Simulation summary

We ran HSE on interstitial H near the interface of Al2O3 on GaN(0001) (1.3 Å into the GaN from interface 1, the Ga face, (0001), of GaN against Al2O3, bonded to 1 N at charge +1, bonded to 1 Ga at charge -1) (remark: one site in one model; a metastable level; the H stays a proton, with its electrons on the stack's own atoms; this method missed its lab check) and found that its energy of the +1/0 transition level relative to the valence-band edge of GaN is 3.06 eV, its Ec − E(+1/0), GaN is 0.15 eV, its +1/0 CTL referenced to the VBM of amorphous Al2O3 is 3.47 eV and its CTL (+1/0) depth below the a-Al2O3 CBM is 1.97 eV.

When O vacancy close to the GaN(1-100)/SiO2 interface (1.4 Å into the amorphous SiO2 from interface 2, at a site bonded to 2 Si) is calculated with HISS (remark: one site in one model; the same calculation in HSE06 missed its lab check), the energy of the +2/0 transition level relative to the valence-band edge of GaN is 1.95 eV.

We ran TASK on an H interstitial near the interface of pseudomorphic Al0.25Ga0.75N with GaN(0001) (2.7 Å into the GaN from interface 1, the Ga face, (0001), of GaN against Al0.25Ga0.75N, bonded to 1 N at charge +1, bonded to 3 Ga at charge -1) (remark: one site in one model; a metastable level in HSE06; the same calculation in HSE06 missed its lab check) and found that its energy of the 0/-1 transition level relative to the valence-band edge of GaN is 1.47 eV.

We ran HSE on a Ga dangling bond (backed by three N) near the interface of Si3N4 on the polar faces of GaN (0.6 Å into the GaN from interface 1, the Ga face, (0001), of GaN against Si3N4) (remark: one site in one model; the defect moves or rebonds away from this site; this method failed its lab check on Si and SiC) and found that its energy of the +1/-1 transition level relative to the valence-band edge of GaN is 2.44 eV, its Ec − E(+1/-1), GaN is 0.78 eV, its +1/-1 CTL referenced to the VBM of amorphous Si3N4 is 1.90 eV and its CTL (+1/-1) depth below the a-Si3N4 CBM is 2.54 eV.